First-principles data

## gas-phase ion-pair formation e⁻ + GeEt2Cl2 → GeEtCl2⁻ + C2H5⁺ + e⁻
r²SCAN-D4//ωB97X-D3(BJ) results
remark: not checked against measurements
thermodynamic energy threshold E_thr at 0 K: 8.47 eV

## interstitial oxygen in amorphous indium gallium zinc oxide (In:Ga:Zn = 3:1:2), charge -2, as an oxide ion, with O bonded to Zn at 1.93 Å, In at 2.15 Å, In at 2.15 Å, In at 2.16 Å
r2SCAN results
remark: a learned potential made the glass
highest harmonic vibrational frequency of the defect atoms (host fixed): 586 1/cm
Bader charge q_Bader of that O: -1.28 e

## H-covered GaN(0001)-2×2 with N adatoms, reaction GeH4(g) + H* → GeH3* + H2(g) (exchange with a surface group; the molecule's H atom bonds to the surface group's H atom, and the rest of the molecule stays on the surface) at a surface N adatom, 1.05 nm² cell
r²SCAN+rVV10 results
zero-point correction to Ea from the adsorbed state: -0.02 eV
ZPE(TS) − ZPE(separated reactants): 0.00 eV
zero-point energy correction to the adsorption energy before reaction: 0.02 eV
zero-point energy correction to the reaction energy from the separated reactants to the separated products: -0.18 eV

## Mo2N (dimolybdenum nitride) [I41/amd, #141], H randomly substituted for N, 12.0 per 100 lattice sites, or 36% of the N sites
r²SCAN on PBEsol geometries results
remark: the perfect host distorts too; even the perfect host changes shape in PBEsol, so it may not keep this structure
approximate relative contribution of molybdenum to the PDOS at EF: 97 %
approximate relative contribution of nitrogen to the PDOS at EF: 3 %
approximate relative contribution of hydrogen to the PDOS at EF: 0.0 %

## amorphous InGaZnO4 of low density (5.53 g/cm³), O atom (neighbours Ga at 1.81 Å (which has 4 O), Ga at 1.90 Å (4 O), In at 2.14 Å (6 O)), defect-free, quenched sample 1, 1 eV broadening, energy scale calibrated to ZnO's measured peak
LAK with a full core hole on r²SCAN geometries results
remark: such values missed their lab check; a learned potential made the glass
O K-edge absorption onset at a cross section of 0.25 Mb: 532.31 eV
center of mass of the O K-edge XAS spectrum between 528 and 548 eV: 538.69 eV
O K-edge XAS peak position (1st of 4 peaks): 534.3 eV
energy position of oxygen K-edge XANES peak 2 of 4: 538.0 eV
energy of the 3rd of 4 absorption maxima at the oxygen K edge: 540.7 eV
position of the 4th of 4 absorption peaks at the O K edge: 546.5 eV

## oxidation by aqueous peracetic acid (PAA) of the Ge–Ge bond in germanium modeled as a GeHF2–GeH3 cluster, 3 further explicit waters, etchant at 1 mol/L, multistep oxidation
r²SCAN-D4/SMD//B3LYP-D4 results
remark: this method missed its lab check
ΔG of the reactant complex vs. separated reactants (25 °C): 21.4 kJ mol⁻¹
ΔG(INT) vs. separated reactants (adduct, 25 °C): 34.7 kJ mol⁻¹
Gibbs energy of the second transition state relative to the separated reactants (2 Ge-O bonds form, Ge-Ge breaks and O-O breaks, 25 °C): 54.1 kJ/mol
G(product complex) − G(separated reactants) at 25 °C: -356.7 kJ mol⁻¹

## FeCl2(10-14) facet, reaction Fe* + Cl* + H2(g) → FeH* + HCl(g) at a top Fe atom (originally bonded to 5 Cl), 1.50 nm² cell
r²SCAN+rVV10 results
remark: not checked against measurements; a structure isn't fully relaxed
ΔE_uptake of the ligand: 1.72 eV

## gas-phase dissociation Ti(vinyl)(OMe)3 → Ti(vinyl)(OMe)2 + OCH3
PBE0-D3(BJ)//ωB97X-D3(BJ) results
remark: not checked against measurements
bond dissociation energy at 0 K: 4.11 eV

## gaseous GaMe, name: methylgallium
ωB97X-D3(BJ) results
Ga–C interatomic distance: 2.027 Å

## sulfur solute at the Σ7 CSL symmetric tilt boundary (321)[-111] in fcc copper, one solute atom per 0.96 nm²
r2SCAN results
remark: only its sign was checked against measurements
effect of solute on work of separation, per solute atom, Rice-Wang (positive = cohesion-enhancing, negative = embrittling), ground-state solute site on either fracture surface: -1.47 eV
Δ(2γ_int), solute at its most stable site on either fracture surface: -0.25 J/m²

## ZnO (zinc monoxide), interstitial Fe atom (Fe_i)
r²SCAN with HSE06 band edges results
remark: a lower state may be missing; less sure for a partly filled d or f shell; an unsure finite-size correction; the host's gap may be too narrow
(+2/+3) defect level above the top of the valence band: 1.07 eV
(+2/+3) defect level below the bottom of the conduction band: 1.47 eV

## amorphous Al2O3 with 7.2 OH per nm², MoCl5 adsorbed on a full inhibitor layer of CF3C2H4SH (bound by CF3C2H4SH + OH* → C3H4SF3* + H2O; 2.7 per nm²), 1.11 nm² cell
transition-state theory on r²SCAN+rVV10 results
remark: not checked against measurements; one patch of a glass that a learned potential made; the slab has a lower form; with estimated vibrations
Arrhenius activation energy for molecular desorption (400 °C): 1.75 eV
log₁₀ of the Arrhenius prefactor for desorption of the intact molecule, in s⁻¹, at 400 °C: 19.4
log10 k_des (k_des in s⁻¹) for desorption of the intact molecule at 250 °C: 2.5
log10 k_des (k_des in s⁻¹) for desorption of the intact molecule at 400 °C: 6.3
log10 k_des (k_des in s⁻¹) for desorption of the intact molecule at 550 °C: 8.7

## SiO2 in the amorphous state, one NO molecule, at one cell's bottleneck, in a ring of 9 Si and 9 O atoms, centred 2.25 Å from the nearest atom of the undisturbed glass, closest contact O to O 2.51 Å, at the transition state
r²SCAN+rVV10 results
remark: a learned potential made the glass; the search can miss sites where the gas takes an electron or reacts
highest harmonic vibrational wavenumber of the guest in the rigid glass: 1980 1/cm
2nd highest guest harmonic frequency in the frozen-host approximation: 290 1/cm
guest harm. vib. freq. (3rd highest, glass fixed): 250 1/cm
4th highest harmonic vibrational wavenumber of the guest in the rigid glass: 140 1/cm
5th highest harmonic vibrational wavenumber of the guest in the rigid glass: 100 1/cm

## β-gallium sesquioxide [C2/m, #12], As-on-O substitution (As_O), on the O site with 3 Ga neighbours at a mean 1.87 Å, net spin 1 μB at charge +2 and 0 μB at charge +1, in a metastable form at charge +2
DD-r²SCAN results
remark: one charge is never the lowest (negative U); the host also self-traps holes; such values missed their lab check
0 K emission peak width (FWHM) for capture of a VBM hole by the +1 charge state: 0.48 eV

## monoclinic zirconium(IV) oxide [P21/c, #14], Y-on-Zr substitution (Y_Zr), charge -1
r2SCAN results
remark: such values missed their lab check
initial-state shift in O 1s core-electron binding energy (ΔCEBE) from its perfect-crystal value, for a single atom 3.6 Å from the defect center: -0.17 eV

## gaseous NiBr
PBE0-D3(BJ) results
d_Ni-Br (central atom-ligand bond): 2.182 Å
intrinsic atomic orbital charge on the central Ni: 0.54 e
Bader charge of the central Ni atom: 0.49 e

## gas-phase EI fragmentation IrOF4 + e⁻ → [IrF4]⁺ + O + 2e⁻
CCSD(T)//ωB97X-D3(BJ) results
remark: not checked against measurements; some of this molecule's thresholds have a large triples correction; a ground state's spin is unsure
thermodynamic energy threshold E_thr at 0 K: 14.89 eV

## OSG (SiCOH) with one methyl group per Si atom (modeled as Si22C22O33H66), one Xe atom, at one cell's bottleneck, centred 1.53 Å from the nearest atom of the undisturbed glass, closest contact Xe to H 2.87 Å
rev-vdW-DF2 on r²SCAN+rVV10 geometries results
remark: not checked against measurements; the glass is a bond-switching model; what the saddle joins is unconfirmed; one of the path's saddles is unconfirmed, so the barrier may be too low; a lower path may be missing; the top is approximate, as no saddle converged
gas permeation barrier, taken as the maximum insertion energy along the easiest path through the glass with respect to the free gas: 0.49 eV
percolation barrier for diffusion through the glass, measured from the deepest site: 0.56 eV

## romarchite (tin(II) oxide), As-on-Sn substitution (As_Sn)
HSE06 + a hydrogenic model with r²SCAN's band mass results
remark: an unsure finite-size correction; this method missed its lab check
(0/+1) defect level above the top of the valence band: 0.33 eV
(0/+1) defect level below the bottom of the conduction band: 0.01 eV

## 3C-SiC:Bi (F-43m, [Bi] = 1.5×10²¹ cm⁻³, 3.12% of Si sites), periodic array of neutral dopants, at the undoped r2SCAN lattice, no spin-orbit coupling
TASK on r²SCAN geometries results
remark: not checked against measurements
dopant-induced VB edge shift (host-core reference): -0.058 eV
valence-band-edge spectral weight after doping: 96 %
percentage contribution of bismuth to the valence band maximum (VBM): 1.7 %
CBM shift upon doping, with host-core alignment: -0.062 eV
band-unfolding weight of the CBM state: 97 %
proportion of the CBM wavefunction residing on Bi: 5.3 %

## 4H-SiC(0001), with one H on each top Si atom, band of the rock of CH3 bonded to Si (the 2nd highest in wavenumber of 3 such; 2 modes per cell) at the reacting site after the step Si-H* + SiMe3(NMe2) → Si-SiMe3* + HNMe2, 1.0 nm² cell
rev-vdW-DF2 results
remark: not checked against measurements; the product may have lower forms
surface-normal component of the infrared intensity per cell: 0.0 km/mol

## amorphous In-Zn-O with In:Zn = 5:1, In atom (bonded to 6 O at 2.04 to 2.40 Å), defect-free, quenched sample 2
HSE06 on r²SCAN geometries results
remark: such values missed their lab check, which had only other elements; a learned potential made the glass
¹¹⁵In NMR quadrupolar coupling parameter C_Q: -304 MHz

## gaseous As(tBu), name: (tert-butyl)arsenic
ωB97M-V//ωB97X-D3(BJ) results
remark: not checked against measurements
ionization energy without geometry relaxation: 8.26 eV
adiabatic ionization energy (AIE) including structural rearrangement of the cation: 7.73 eV
vertical first electron affinity: 0.83 eV
EA_ad: 0.92 eV
VDE (anion): 0.91 eV

## pristine Si–Co–Si-terminated (111) surface of CoSi2, etch step CH3Cl(g) → CH3 (on 1 Si) + Cl (on 1 Si) (CH3Cl breaking its C-Cl bond), 1.10 nm² cell
RPBE//r²SCAN+rVV10 results
remark: not checked against measurements; a structure isn't fully relaxed; its electronic state is in doubt
barrier height measured from the adsorbed state: 1.13 eV
transition-state energy relative to the separated reactants: 1.38 eV
reverse activation energy: 2.38 eV
overall barrier (largest rise from any state to a later one): 1.38 eV